Within r²SCAN+rVV10, the reaction O-H* + InMe3 → O-InMe2* + CH4 (first ligand exchange) on hydroxylated monoclinic HfO2(-111) with 2.3 terminal OH, 2.3 bridging OH and 2.3 H2O per nm² (1.31 nm² cell) (remark: not checked against measurements; other bonds change too) is found to have an E_ads before reaction (negative = bound) of -1.12 eV.
Within r²SCAN+rVV10//rev-vdW-DF2, the reaction Ta((CH3)3CN)(N(CH3)2)N* → Ta((CH3)3CN)N* + N(CH3)2* on N-terminated ε-TaN(10-11) (remark: this method puts whole depositions too far uphill) is found to have an energy change of the surface reaction, each species adsorbed on its own of 0.20 eV.
Within optB88-vdW//rev-vdW-DF2, the formation of SiHI2* and H* from SiH2I2* on the Co/Si-terminated CoSi(100) slab with I preadsorbed at an areal density of 5.1 nm⁻² (1.17 nm² cell) (remark: the same calculation in rev-vdW-DF2 missed its lab check on clean surfaces' barriers; it may split as it lands; the layer rearranges into a higher form than its reference, and a lower one may exist; the search may have missed a lower arrangement of the layer) is found to have an intrinsic activation energy of the surface step, from the adsorbed reactant of 0.59 eV.
an O vacancy near the interface of amorphous ZrO2 on amorphous Al2O3 (0.1 Å into the amorphous Al2O3 from interface 1, total charge +2, reaction: H in the O vacancy + H on a nearby anion → the vacancy + H2) was studied in HISS (remark: one path at one site in one model; the vacancy has moved by the end; may include a change elsewhere in the stack; not checked against measurements), where its reverse energy barrier equals 1.11 eV and its reaction energy ΔEr (EFS − EIS) equals -0.69 eV.
An O atom (bonded to 1 Ga and 2 Zn at 1.83 to 1.96 Å) in a-GaZnO (Ga:Zn = 1:2) (defect-free, quenched sample 3) was studied in r²SCAN (remark: such values missed their lab check; a learned potential made the glass), where its oxygen-17 quadrupolar coupling C_Q equals 4.41 MHz and its asymmetry parameter η of the electric field gradient tensor equals 0.54.
Within harmonic transition-state theory on optB88-vdW//rev-vdW-DF2, the formation of 2 O* from surface-bound O2 on the (211) facet of Ir with an adlayer of 1.6 acetylacetonate ligands per nm² (1.82 nm² cell, acac: acetylacetonate) (remark: the same calculation in rev-vdW-DF2 missed its lab check on clean surfaces' barriers; the layer has a lower arrangement that the search missed; the search may have missed a lower arrangement of the layer; no saddle was found on the path; may be too fast, as any rise to the separated fragments isn't counted) is found to have a 300 °C reverse rate constant per site at unit coverages, log10(k/s⁻¹) of -9.8.
The band of the Ru-O stretch of OH bonded to Ru (mixed with the skeletal bend at C bonded to O and Ru; skeletal bend at Ru bonded to two C and three O; one mode per cell) at the reacting site after the step O-Ru(C5H5)(CO)2* + H2O → O-Ru(OH)(CO)2* + CpH (earlier: RuCpEt(CO)2 binds at O-H and loses Et as C2H6) on α-cristobalite SiO2(101) with 4.9 single silanols per nm² (1.6 nm² cell) was studied in PBEsol (remark: such values missed their lab check in r2SCAN+rVV10; the product may have lower forms; less sure, as it couples to atoms that were held), where its harmonic frequency equals 499 1/cm.
Within HSE06, an yttrium dopant on a zirconium site in HZO in Pc, No. 7 (polar orthorhombic phase, Hf and Zr in alternate (001) planes, charge +1, spin 1, about C1 symmetry, nucleus: Y with 8 O at 2.14 to 3.04 Å, part of the defect, 2.38 Å from the atom with the most spin) (remark: a lower, rearranged state exists) is found to have a spin density integrated over the atom's Voronoi cell of -0.005 electrons, a local s-channel spin population (PAW-sphere projection) of -0.001 electrons, a PAW-sphere p spin population of the atom of -0.002 electrons, a d contribution to the site's PAW-sphere spin magnetisation of -0.008 electrons and an atomic f spin population ρf (PAW sphere) of 0.001 electrons.
Within r²SCAN, an In atom (with a share of the trapped electrons; neighbours O at 2.16, 2.18, 2.31 and 2.57 Å; nearest metal Zn at 2.68 Å; 2.62 Å from the defect) at an O vacancy holding one H (charge -1; as H on metal; the missing O was bonded to 2 In and 2 Zn; nearest metals Zn at 1.8 Å, Zn at 1.9 Å, In at 2.1 Å, In at 2.6 Å and Zn at 3.7 Å) in amorphous In-Ga-Zn oxide (In:Ga:Zn = 3:1:1) (remark: such values missed their lab check, which had only other elements; a learned potential made the glass; it may ionize in a larger cell; metals trap two of the electrons, and in HSE06 such forms are almost never as stable as charge +1) is found to have a ¹¹⁵In quadrupolar coupling constant C_Q of -275 MHz and an asymmetry parameter η of the electric field gradient tensor of 0.69.
the transition state for diffusion of S into the Al-terminated Al3Ta(110) surface (1.4 S atoms/nm², between its most stable site on the surface and that 2.15 to 5 Å deep) was studied in rev-vdW-DF2 (remark: the saddle leads to a state with a displaced host atom), where its height of S relative to the top atomic plane of the clean surface equals -4.17 Å, its d_min(S–Al) equals 2.22 Å, its d_min(S–Ta) equals 2.25 Å and its Bader net atomic charge Q(S) equals -2.02 e.
Within r²SCAN+rVV10//rev-vdW-DF2, HCOOH* → COOH* + H* on EtCp-precovered Ru(10-15) (1.8 EtCp/nm²) (1.69 nm² cell) (remark: not checked against measurements; an adsorbed state may be short-lived) is found to have an energy change of the surface reaction, each species adsorbed on its own of -0.77 eV.
CH3OH adsorbed on the Mo(321) surface precovered with 6.3 × 10^14 I atoms/cm² (1.11 nm² cell) was studied in rev-vdW-DF2, where its smallest bond length between O of the adsorbate and Mo of the surface equals 2.25 Å, its longest C-H bond length in the adsorbate equals 1.10 Å, its C–O bond length in the adsorbate equals 1.46 Å and its O–H bond length in the adsorbate equals 0.99 Å.
the (11-20) 180° domain wall in wurtzite Al0.667Mg0.167Hf0.167N (the armchair inversion boundary, one random arrangement of 240 sites) was studied in r²SCAN+rVV10, where its a-axis length of the single-domain crystal equals 3.235 Å and its single-domain lattice constant c equals 5.033 Å.
a 6-atom Mn cluster on clean beta-phase Si3N4(0001) (lowest form found, unreacted with the surface) was studied in r²SCAN+rVV10 (remark: this method missed its lab check; an atom lies within the surface; the program warned about an electronic state; the surface is metastable, as it has a lower form; the flat form isn't level), where its reaction energy for cluster(N) → cluster(N−1) + isolated adatom, all adsorbed equals -1.63 eV.
Within ωB97X-D3(BJ), SnCl4 + Al(N(CH3)2)3 → Sn(N(CH3)2)Cl3 + Al(N(CH3)2)2Cl (ligand exchange, gas phase) is found to have a reaction entropy ΔSr (298 K, 1 bar) of 34.1 J/(mol K) and a zero-point vibrational energy contribution to the heat of reaction of 0.8 kJ mol⁻¹.
A Ga atom (bonded to 5 O; 3.89 Å from the defect) at an O vacancy (charge 0; the missing O was bonded to 1 Ga and 2 Zn; nearest metals Ga at 1.4 Å, Zn at 1.5 Å, Zn at 1.8 Å, Ga at 3.3 Å and Ga at 3.4 Å) in a-GaZnO (Ga:Zn = 1:1) was studied in r²SCAN (remark: such values missed their lab check; a learned potential made the glass), where its C_Q (e²qQ/h) of ⁷¹Ga equals 17.6 MHz and its asymmetry parameter η of the electric field gradient tensor equals 0.51.